wurtzite AlN doped with 25% Y on the cation sites, with the dopants aligned in continuous columns along the c axis, Al36Y12N48 cell at zero stress, uniform ferroelectric switching through the h-BN-like structure by DFT-PBEsol → P_s = ΔP/2 along the c axis 111.3 μC/cm2
amorphous InGaZnO4 with a surface OH density of 6.9 nm⁻², N atom (bonded to H and 2 C, and to Ga of the surface; donating an H bond to O) of intact adsorbed HNMe2, at a coverage of 0.86/nm² by r²SCAN+rVV10 (remark: one small patch, and a learned potential made the glass; the surface is metastable, as it has a lower form) → bonded N–H distance 1.03 Å, bonded N–C distance 1.47 Å, r(N_ads–Ga_surf) 2.18 Å, H···O hydrogen-bond length (as donor) 1.97 Å, vertical offset Δz from the highest non-H atom of the pre-adsorption surface -0.2 Å
4H-SiC(0001), with one H on each top Si atom, after adsorbing 4.1 HF per nm², 0.98 nm² surface cell by r²SCAN+rVV10 (remark: a rebuilt layer, which a real surface needn't reach; on the hexagonally stacked one of this polytype's two terraces) → initial mean Bader charge of surface Si later bonded to 1 added H 2.88 e, q_Si from Bader analysis, averaged over surface Si with 1 bonded added H, after modification 2.85 e, mean interatomic distance, prior to modification, along the Si–C back bonds that stay intact, for surface Si binding 1 added H 1.883 Å, ⟨d(Si–C)⟩ of the intact back bonds after modification for surface Si bonded to 1 of the added H atoms 1.873 Å
amorphous SiO2 with a surface OH density of 4.1 nm⁻², Al atom (bonded to 3 C, and to O of the surface) of intact adsorbed AlMe3, at a coverage of 0.69/nm² by HSE06 ΔSCF on r²SCAN+rVV10 geometries (remark: its lab check passed, but had no case like this; one small patch, and a learned potential made the glass; the surface is metastable, as it has a lower form; its calibration, in a metal, may not carry over; at best metastable, as a reacted form is lower) → BE(Al 2p3/2) relative to E_vac of the surface prior to adsorption (single-line experimental calibration) 77.64 eV
a shorted capacitor of tetragonal (P4mm) PbTiO3 (001) between V(001) electrodes, 16 cation planes thick, ending in TiO2 below and PbO above, bcc V strained to fit the film, abrupt single-domain model, polarized toward the top interface by LDA on r²SCAN+rVV10 geometries (remark: the same calculation in HSE06 missed its lab check; the electrode is strained by up to 7.9%; carriers spilled into the film in r2SCAN+rVV10, so barriers and fields reflect a pinned band edge, not the interface) → electron barrier height for polarization directed away from the interface -0.07 eV, Schottky barrier for electrons Φ_Bn (P toward the contact) 0.01 eV, E_F − E_V at the interface that the polarisation points away from 1.73 eV, p-type SBH (polarization into the interface) 1.66 eV
Al,Ge-codoped polar orthorhombic (Pca2_1) Hf0.5Zr0.5O2 with Al on 6.25% and Ge on 3.12% of the cation sites and compensating vacancies on 1.56% of the O sites, stress-free, Zr15Hf14Al2GeO63 SQS supercell, one configuration by r²SCAN+rVV10 → average Bader charge of Al 2.59 e, average Bader charge of Hf 2.73 e, average Bader charge of Zr 2.69 e, average Bader charge of Ge 2.56 e, average Bader charge of O -1.37 e
In-Ga-Zn oxide (amorphous, 3:2:1 metal atomic ratio), 102 O atoms, defect-free quenched configuration #1 by DFT-r2SCAN (remark: such values missed their lab check; a learned potential made the glass) → mean absolute C_Q(¹⁷O) (all sites) 3.69 MHz, magnitude of the ¹⁷O quadrupole coupling constant C_Q averaged over the 51 atoms with 3 metal nearest neighbors 4.69 MHz, magnitude of the ¹⁷O quadrupole coupling constant C_Q averaged over the 50 atoms with 4 metal nearest neighbors 2.65 MHz
GB diffusion of Zn in fcc Al, Σ9 (221)[1-10] symmetric tilt boundary by RPBE (remark: the same calculation in r2SCAN missed its lab check) → diffusion barrier of the Zn_AlV_Al pair along [1-10] 0.32 eV, diffusion barrier of the Zn_AlV_Al pair along [11-4] 0.41 eV, energy barrier for Zn interstitial or interstitialcy migration along [1-10] 0.35 eV, energy barrier for Zn interstitial or interstitialcy migration along [11-4] 0.68 eV
Mo (molybdenum) (Im-3m, cubic), Mo in an interstitial site at the mixed dislocation with b = (1/2)⟨111⟩ and a 71° angle between line and Burgers vector, b = 1/2⟨111⟩, ξ ∥ ⟨111⟩, (110) glide plane, defect repeated periodically every 8.1 Å along the line by DFT-PBEsol (remark: the same calculation in r2SCAN missed its lab check in other metals; may not be converged with the cell's size) → binding energy to the dislocation (positive = attractive) 6.85 eV
amorphous In-Ga-Zn oxide (In:Ga:Zn = 2:1:1), O atom (bonded to 2 In and 2 Zn; 3.83 Å from the defect) at interstitial H (charge +1; as a hydroxyl; nearest metals Zn at 2.5 Å, In at 2.5 Å, In at 2.6 Å, Ga at 2.7 Å and In at 3.1 Å) by DFT-r2SCAN (remark: such values missed their lab check; a learned potential made the glass) → ¹⁷O NMR quadrupolar coupling parameter C_Q 1.76 MHz, quadrupolar asymmetry parameter η_Q 0.49
rock salt zirconium(III) nitride, r2SCAN-relaxed structure by r²SCAN + spin-orbit coupling + Boltzmann transport with a constant mean free path (remark: not checked against measurements) → transverse Lorentz-force magnetoresistance Δρ/ρ (mean over three axes, B × MFP = 100 T nm) 0.56 %, transverse Lorentz-force magnetoresistance Δρ/ρ (mean over three axes, B × MFP = 1000 T nm) 9.0 %, longitudinal orbital MR ratio [ρ(B) − ρ(0)]/ρ(0) at Bℓ = 100 T nm, three-axis mean 0.33 %, longitudinal orbital MR ratio [ρ(B) − ρ(0)]/ρ(0) at Bℓ = 1000 T nm, three-axis mean 3.4 %
Rh (metallic rhodium) (Fm-3m, cubic), coherent (111) twin boundary, stretched by 3% perpendicular to the plane, with the work term for that constant stress included by DFT-r2SCAN (remark: rough) → excess volume per unit fault area, ΔV/A 0.01 Å
HfAl2O5 with an amorphous structure, reaction Al-O + NH3 → Al-NH2 + H-O of one molecule with one Al-O bond, local environment of one typical 1.79 Å bond: 4 O around the attacked Al, 1 Al and 2 Hf around the leaving O, whose remaining bonds make 120° and 128° with that bond by r²SCAN+rVV10 (remark: a learned potential made the glass; the attacked bond doesn't fully break) → calculated cell bandgap at the Γ point after the reaction 4.42 eV
Y-doped wurtzite Al0.67Sc0.33N with Y on 8.33% of cation sites, (0001)-oriented film at +3% biaxial strain, single Al28Sc16Y4N48 special quasirandom structure by r²SCAN+rVV10 → unit-cell volume per cation site 24.35 Å³, lattice parameter ratio c/a 1.398, internal parameter u averaged over the cell 0.4231, mean biaxial stress (tension positive) 6.1 GPa
EtCpH adsorbed on the Ru(10-11) surface, EtCpH: 1-ethylcyclopentadiene by rev-vdW-DF2 (remark: this method missed its lab check on binding energies) → adsorption Gibbs free energy ΔG_ads(T, p) at T = 200 °C and p = 10 Pa, harmonic approximation -1.50 eV, adsorption Gibbs free energy ΔG_ads(T, p) at T = 300 °C and p = 10 Pa, harmonic approximation -1.19 eV, adsorption Gibbs free energy ΔG_ads(T, p) at T = 400 °C and p = 10 Pa, harmonic approximation -0.89 eV
single Na atom on freestanding pristine monolayer 1T-ZrS2 by HSE06+rVV10 on r²SCAN+rVV10 geometries (remark: the same calculation in r2SCAN+rVV10 missed its lab check) → depth of the deepest binding site below the free-atom energy (positive if bound) 2.45 eV